Calculated properties

gaseous MoCp2Me, name: bis(cyclopentadienyl)(methyl)molybdenum | ωB97X-D3(BJ) | zero-point vibrational energy (ZPVE) 5.644 eV
gaseous WCp2H2⁻, doublet, anion of: bis(cyclopentadienyl)dihydridotungsten | ωB97X-D3(BJ) (remark: the ion is at best metastable) | zero-point vibrational energy (ZPVE) 4.921 eV
gaseous TiF2(NMe2)2⁺, doublet, cation of: bis(dimethylamido)difluorotitanium | ωB97X-D3(BJ) | zero-point vibrational energy (ZPVE) 4.571 eV
gaseous RuOBr, name: bromooxoruthenium | ωB97X-D3(BJ) (remark: a ground state's spin is unsure) | zero-point vibrational energy (ZPVE) 0.090 eV